Simulation summary

Ba3V2O7 (space group I4/mmm, #139) | GGA-PBEsol (remark: doubtful) | ΔEf: -2.84 eV per atom
Cd5Hg2Se2Te5 (space group R3m, #160) | r²SCAN | ρ: 6.225 g/cm³ | average nearest-neighbor distance: 2.769 Å | length of lattice vector a: 4.565 Å | lattice constant c: 78.01 Å | average Hg-site bond length (4 nearest neighbors): 2.799 Å